First-principles data

Q: What does r2SCAN+rVV10 give for one Ne atom on free-standing monolayer 1H-MoS2 with one Mo vacancy (translocation transition state)?
A: The harmonic wavenumber ν̃ of the highest-frequency guest mode (rigid membrane) is 339 cm-1, the 2nd highest harmonic wavenumber of the guest with the sheet frozen is 291 cm-1 and the imaginary frequency along the reaction coordinate with the sheet fixed is 150 cm-1.

Task: estimate the harmonic transition-state theory on RPBE//rev-vdW-DF2 result for Al–Me-amd bond scission in Al(Me-amd)(CH3)2* to Al(CH3)2* + Me-amd* on the Al/Co-terminated CoAl(110) slab (Me-amd: N,N'-dimethylacetamidinate) (remark: a bond is so stretched that an adsorbate may be little more than its pieces; the barrier may be far too high, as the path may not begin at the reactant's lowest pose).
Answer: base-10 logarithm of the forward reaction rate constant in s⁻¹ at 200 °C 5.4, base-10 logarithm of the forward reaction rate constant in s⁻¹ at 300 °C 6.5 and base-10 logarithm of the forward reaction rate constant in s⁻¹ at 400 °C 7.2

Task: estimate the r²SCAN result for a P substitutional on O in ZnGaInO4 [P2/m, no. 10] (Ga and Zn ordered in rows, charge +1, on the O site with 2 Ga at 1.90 Å and 2 Zn at 1.99 to 2.34 Å, atom: Ga with 4 O at 1.87 to 2.31 Å and 1 P at 2.28 Å, 2.3 Å from the defect).
Answer: ground-state q_Bader(Ga) 1.67 e and change in Ga Bader charge relative to the perfect crystal -0.26 e

Task: estimate the PBEsol ΔSCF on r2SCAN+rVV10 geometries result for a surface Al atom (bonded to 6 Ni and 2 Al, and to 2 F of the adsorbate; 0.2 Å above the adsorbate-free surface's top heavy atom) beside reacted XeF2 (split into Xe (with no bond to the surface) and 2 × F (on Al)) on bare NiAl (110) substrate (surface concentration Γ = 1.08 nm⁻²) (remark: its lab check passed, but had no case like this; its calibration, in a metal, may not carry over; other products may be lower).
Answer: Al 2p3/2 BE (vs. EF, one-point calibration to experiment) 73.55 eV

Q: What does r2SCAN+rVV10 give for adsorbed H2O on fluorinated bixbyite-phase Y2O3(111) with a bridging F density of 3.1 nm⁻² (adsorbed as the whole molecule, 0.52 per square nanometre)?
A: The deformation energy of the surface is 0.13 eV, the adsorbate preparation energy is 0.03 eV, the interaction energy of the strained adsorbate and surface in the distortion/interaction analysis is -1.26 eV, the adsorption energy contribution from nonlocal vdW correlation is -0.10 eV, the zero-point energy change upon adsorption (ΔZPE) is 0.10 eV and the highest harmonic wavenumber of the adsorbate is 3835 cm-1.

Task: estimate the r2SCAN+rVV10 result for antipolar Pbca ZrO2 co-doped with 12.5% La on the cation sublattice and 6.25% F on the anion sublattice (zero external stress, random alloy modelled by one Zr28La4O60F4 SQS) (remark: not checked against measurements).
Answer: smallest pseudocubic lattice constant 5.129 Å, intermediate pseudocubic lattice parameter 5.186 Å and longest pseudocubic lattice constant 5.319 Å

Task: estimate the DD-r2SCAN result for Cd on Si's site in 4H-SiC [P63mc] (on the hexagonal site of Si, net spin 1 μB at charge -1 and 0 μB at charge -2) (remark: such barriers missed their lab check, and real ones can be far lower).
Answer: ΔEb for electron capture, q = -1 (classical, from potential energy curves along the configuration coordinate) 1.52 eV, electron capture barrier from Marcus theory (initial charge state -1) 1.90 eV and Marcus activation energy for hole capture by the defect in charge state -2 1.17 eV

Q: What does PBE0-D3(BJ)/SMD//B3LYP-D4 give for Si-H bond oxidation by HO2⁻ in water (Si cluster model Si(SiH3)F2-H) (3 additional explicit water molecules, 1 M etchant, stepwise oxidation) (remark: this method missed its lab check; no saddle was found, so a constrained structure stands in for it)?
A: The ΔG_TS1 relative to the sum of the isolated reactants (Si–O bond making, T = 25 °C) is 20.1 kJ/mol.

Q: What does ωB97M-V//r2SCAN+rVV10 give for HfCp(NMe2)3 adsorbed on amorphous SiO2 with 4.1 Si-CH3 per nm² (adsorbed as the whole molecule, 0.69 per square nanometre) (remark: not checked against measurements; one small patch, and a learned potential made the glass)?
A: The adsorption energy (negative if bound) is -0.85 eV.

Q: What does transition-state theory on optB88-vdW//r2SCAN+rVV10 (no better than guessing on published processes) give for the initial uptake of (ethylcyclopentadienyl)(pyrrolyl)ruthenium after the inhibitor acetic acid (100 Pa; a full layer wherever it stays) on bare Ru(0001) vs. a-SiO2 (4.1 OH/nm²) (precursor pressure of 10 Pa) (remark: r2SCAN+rVV10 missed its lab check on sticking probabilities; first steps on ideal surfaces, not a film's selectivity; one patch of a glass that a learned potential made; the slab has a lower form; this approach missed its lab check on selectivity; uptake on Ru(0001) is rough; uptake on SiO2 is rough)?
A: The log10 uptake rate on Ru(0001) minus log10 uptake rate on SiO2 at 150 °C is -44.3.

Q: What does transition-state theory on r2SCAN+rVV10 give for the reaction Ru(tmm)(CO)3 → Ru(tmm)(CO)2* + CO (Ru(tmm)(CO)3 = tricarbonyl(trimethylenemethane)ruthenium) at a full inhibitor layer of (dimethylamino)trimethylsilane (bound by SiMe3(NMe2) + H* → SiC3H9* + C2H7N; 2.0 per nm²), less one molecule per cell, on β-Si3N4(0001) surface with OH and NH densities of 6.0 and 6.0 nm⁻², respectively (1.50 nm² surface unit cell, gas-phase pressure of 10 Pa) (remark: not checked against measurements; the slab has a lower form; with estimated vibrations)?
A: The Ea for desorption of the gaseous product (Arrhenius, 250 °C) is 0.13 eV, the log10(ν_des / s⁻¹) of the gaseous product at 250 °C is 13.5 and the base-10 logarithm of the product desorption rate constant in s⁻¹ at 250 °C is 12.2.

Task: estimate the scalar-relativistic r2SCAN result for an isolated neutral F–Al atom pair (b = 0 trajectory on the lowest electronic state found, as a function of relative translational energy) (remark: not checked against measurements).
Answer: distance of closest approach r0 at E = 1 eV 1.195 Å, distance of closest approach r0 at E = 3 eV 1.162 Å, distance of closest approach r0 at E = 10 eV 1.079 Å, distance of closest approach r0 at E = 30 eV 0.948 Å, distance of closest approach r0 at E = 100 eV 0.745 Å and distance of closest approach r0 at E = 300 eV 0.505 Å

Q: What does LC-ωPBE-D3(BJ)/SMD//B3LYP-D4 with no outer waters give for the aqueous conversion of [Zr(C10H12N2O8)(H2O)2] (dodecahedral, singlet, ligand bound by 2 amine N and 4 carboxyl O) to [Zr(C10H12N2O8)(H2O)] (pentagonal bipyramidal, singlet, ligand bound by 2 amine N and 4 carboxyl O) (balanced by liquid water; ligand, in any protonation state: ethylenediaminetetraacetate) (remark: not checked against measurements)?
A: The change in standard Gibbs free energy at 25 °C is 10.7 kJ/mol.

Q: What does r2SCAN + T-matrix and Boltzmann transport give for an As substitutional on N in BN [F-43m, no. 216] (defects of charge +2 at 1 × 10²⁰ cm⁻³, no scattering by free electrons or holes) (remark: this method missed its lab check on dopants that give free carriers; the defect's scattering is probably a little low; rough, as its electronic state depends on the k-points; the force constants are rough)?
A: The κL (300 K, boundary MFP 20 nm) is 47.2 W/(m K), the κL (300 K, boundary MFP 100 nm) is 94.0 W/(m K) and the κL (300 K, boundary MFP 1000 nm) is 142 W/(m K).

Q: What does rev-vdW-DF2 give for Cu(P(CH3)3)(acac) adsorbed on Al-terminated θ-CuAl2(001) (acac: acetylacetonate) (remark: this method missed its lab check on binding energies; a bond is so stretched that an adsorbate may be little more than its pieces)?
A: The ΔG_ads (harmonic approximation, 200 °C, 10 Pa) is -2.12 eV, the ΔG_ads (harmonic approximation, 300 °C, 10 Pa) is -1.78 eV and the ΔG_ads (harmonic approximation, 400 °C, 10 Pa) is -1.45 eV.

Q: What does harmonic transition-state theory on rev-vdW-DF2 give for cleavage of fluorine from surface-bound SiCl3F, with SiCl3 and F both staying adsorbed, on NbSi2(10-12) terminated by silicon (remark: this method missed its lab check on barriers; the saddle is mainly another motion than the bond's breaking)?
A: The base-10 logarithm of the forward reaction rate constant in s⁻¹ at 200 °C is 5.6, the base-10 logarithm of the forward reaction rate constant in s⁻¹ at 300 °C is 6.7, the base-10 logarithm of the forward reaction rate constant in s⁻¹ at 400 °C is 7.5, the log10 of the reverse rate constant in s⁻¹ at 300 °C, per site at unit coverages is 2.2 and the log10 of the reaction probability per gas-surface collision at 300 °C is -6.4.

Q: What does LAK on r2SCAN geometries give for a Zn atom (neighbours O at 2.02, 2.03, 2.03 and 2.07 Å; nearest metal Zn at 2.88 Å; 1.96 Å from the defect) at an O vacancy (charge +1; the missing O was bonded to 1 Ga and 2 Zn; nearest metals Ga at 1.8 Å, Zn at 2.0 Å, Zn at 2.3 Å, Zn at 3.1 Å and Zn at 3.1 Å) in amorphous In-Ga-Zn oxide (In:Ga:Zn = 1:1:4) (remark: a learned potential made the glass; this form is never the stable one in HSE06)?
A: The s-like net spin within the atom's PAW radius is 0.003 electrons, the p contribution to the atom's net spin in its projector augmented-wave (PAW) sphere is 0.008 electrons and the d-orbital spin population in the atom's PAW sphere is 0.015 electrons.

Q: What does HSE06 give for a Si dangling bond, Si_3 backbonds, near the SiO2/Si0.75Ge0.25(001) interface with Si0.75Ge0.25 pseudomorphic to Si (0.8 Å from interface 2 on the Si0.75Ge0.25 side) (remark: one site in one model; one charge is only metastable; this method failed its lab check on Si and SiC)?
A: The defect transition level (+1/0) above EV of Si0.75Ge0.25 is -0.31 eV.

Task: estimate the B3LYP-D4/C-PCM result for the third transition state in the aqueous oxidation of the Si-Si bond of SiH2(OH)-SiH2PH2 (a cluster model of phosphorus-doped silicon) by H2O2 (3 further explicit waters, etchant at 1 mol/L, multistep oxidation; at this point: Si-O forms, Si-Si breaks, O-O breaks and 3 H transfers).
Answer: r(Si–Si_leaving) 2.443 Å and magnitude of the imaginary vibrational frequency 374 cm-1

Task: estimate the r²SCAN result for a S substitutional on O in m-HfO2 (3-fold Hf-coordinated O site, mean distance 2.08 Å, total magnetic moment 0 μB for q = +6 and 1 μB for q = +5, metastable configuration for q = +5) (remark: it has rearranged away from the named sites; the same atoms are lower as another defect; one charge is never the lowest (negative U); an unsure charge correction; such energies were too low in their lab check).
Answer: vertical transition energy for radiative electron capture, initial charge state +6 1.08 eV

Q: What does r2SCAN+rVV10 give for the reaction Si-O + H2O → Si-OH + H-O of one molecule with one Si-O bond in Hf2Si2O5N2 with an amorphous structure (at one 1.62 Å bond picked for a low transition state and for a low product, with the attacked Si bonded to 3 O and 1 N, and the leaving O to 2 Si at an angle of 132° to the bond, with the molecule beside it, before it reacts) (remark: a learned potential made the glass; other bonds change too)?
A: The net charge on the attacked Si by Bader partitioning is 3.21 e, the leaving O Bader charge is -1.64 e, the atoms-in-molecules (AIM) net charge of the molecule's oxygen is -1.34 e and the QTAIM charge of the transferred H atom is 0.67 e.

Q: What does r2SCAN-D4//ωB97X-D3(BJ) give for the gas-phase dissociative electron attachment e⁻ + NbFCl2 → NbFCl + Cl⁻ (remark: not checked against measurements)?
A: The thermochemical threshold at 0 K is 0.89 eV.

Q: What does r²SCAN give for a free-standing 2.28 nm thick (100) film of Rh [Fm-3m, no. 225] (12 ML, T = 300 K, I ∥ [011]) (remark: not checked against measurements)?
A: The ballistic Landauer conductance per unit width at μ − EF = -0.2 eV is 51.7 G₀/nm, the ballistic Landauer conductance per unit width at μ − EF = -0.1 eV is 52.8 G₀/nm, the ballistic Landauer conductance per unit width at μ − EF = +0.1 eV is 53.1 G₀/nm and the ballistic Landauer conductance per unit width at μ − EF = +0.2 eV is 53.7 G₀/nm.

Q: What does transition-state theory on PBE0-D3(BJ) give for the gas-phase reaction InF3 + H2S → InF2(SH) + HF (remark: not checked against measurements; the saddle lies below the separated products; the reactants first form a complex; the barrier from the reactants' complex may be much higher; at the collision or kT/h limit)?
A: The common logarithm of the pseudo-unimolecular rate constant in s⁻¹ at 400 °C with the co-reactant at 100 Pa is 6.8.